We ran r²SCAN on Na2MgHfS4 (P2/m) and found that its volume is 19.9 Å³ per atom. We ran r²SCAN on CaEu2(BO3)2 (C2/m) and found that its mean Bader basin volume (Ca) is 11.1 Å³, its mean Bader basin volume (Eu) is 17.9 Å³, its mean Bader basin volume (B) is 1.6 Å³ and its mean Bader basin volume (O) is 14.4 Å³. When Mg5AgIn2Ga2 (P4/mbm) is calculated with r²SCAN, the states at the Fermi level is 0.33 per eV per atom. When C4H2O4Pb (P2_1/c) is calculated with r²SCAN+rVV10, the calculated least direct gap is 3.42 eV and the calculated band gap with spin-orbit coupling is 3.34 eV.